First-principles data

the Boltzmann equation for a metal (on r²SCAN's electron-phonon coupling, with PBEsol's spin-orbit correction) gives ScTiTaMoC4 (P63mc) (spin-orbit: if heavy) a phonon-limited resistivity at 300 K of 50.49 μΩ cm, a phonon-limited resistivity at 300 K along the best direction in r2SCAN, with any correction for spin-orbit coupling of 40.07 μΩ cm, a ratio of the highest to the lowest resistivity by direction in r2SCAN, with any correction for spin-orbit coupling of 2.63, a mean free path of electrons at 300 K in r2SCAN, with any correction for spin-orbit coupling of 17.9 nm, a Drude lifetime of the electrons at 300 K in r2SCAN, with any correction for spin-orbit coupling of 35.1 fs and a resistivity at 300 K of a square wire 8 nm wide in r2SCAN, with any correction for spin-orbit coupling of 107.2 μΩ cm.
r2SCAN meta-GGA gives RaSnSeS2 (Pnma, No. 62) an electron-phonon coupling λ with 0.1 electrons per atom in r2SCAN of 0.91, a logarithmic mean energy of the phonons that couple with 0.1 electrons per atom in r2SCAN of 10.5 meV, a superconducting temperature by anisotropic theory with 0.1 electrons per atom in r2SCAN of 7.3 K and a superconducting temperature with 0.1 electrons per atom in r2SCAN of 7.2 K.
r2SCAN meta-GGA predicts that Ag2CdGeTe4 (I-4m2, No. 119) has a volume of 25.9 Å³/atom.
r2SCAN meta-GGA gives CaPt5 (P6/mmm, No. 191) a volume of 18.1 Å³/atom.
r2SCAN meta-GGA gives a (110)-oriented surface of byströmite (magnesium antimonate) an ionization energy of 7.68 eV.
r²SCANh predicts that Na2Zn4W4SiO16F6 (C2/m) has an electronic permittivity of 3.56, a lowest optical vibration at Γ of 23 cm⁻¹ and a highest vibration at Γ, with the longitudinal shift of 938 cm⁻¹.
derived from HSE06, and from the Bethe-Salpeter equation (on r²SCAN's bands, from G0W0's gap), with any spin-orbit correction gives SnTa2O6 (C2/c, No. 15) (gap: G0W0) a photon energy of the first bright exciton, with its try's spin-orbit shift of 3.54 eV.
HSEsol predicts that AgAu3I4 (C2) has a calculated band gap of 2.76 eV.
r2SCAN meta-GGA gives K3GaAl8 (I-4m2, No. 119) a net magnetic moment of 0.00 μB/atom.
r2SCAN meta-GGA gives MgAg3 (R-3m, No. 166) a bulk modulus of 88 GPa.
r²SCAN+rVV10 gives the (0001) surface of NdSmO3 (R-3) a surface energy of 1.52 J/m2.
G0W0@r²SCAN predicts that LiZn2Ge (Fm-3m, No. 225) has a lifetime of electrons at 2 eV by G0W0 of 10.2 fs, an inelastic mean free path of electrons at 2 eV by G0W0 of 11.4 nm, an inelastic mean free path of electrons at 5 eV by G0W0 of 3.2 nm, a lifetime of holes at 2 eV by G0W0 of 10.2 fs and an inelastic mean free path of holes at 2 eV by G0W0 of 10.9 nm.
r2SCAN meta-GGA predicts that Sr2Pb(102) (Pnma, No. 62) has a surface energy of 0.61 J/m2.
DFT (PBEsol) gives Co2Be2Si (I4/mmm, No. 139) a lowest optical vibration at Γ of 197 cm⁻¹, a highest vibration at Γ, without the longitudinal shift of 581 cm⁻¹ and a root-mean-square frequency of the vibrations of 363 cm⁻¹.
r2SCAN meta-GGA gives Zn2Pt2SnO8 (Pnnm, No. 58) (no spin) a volume of 11.3 Å³/atom.
r2SCAN meta-GGA gives KZnCrO4F (P-1, No. 2) a net magnetic moment of 0.00 μB/atom.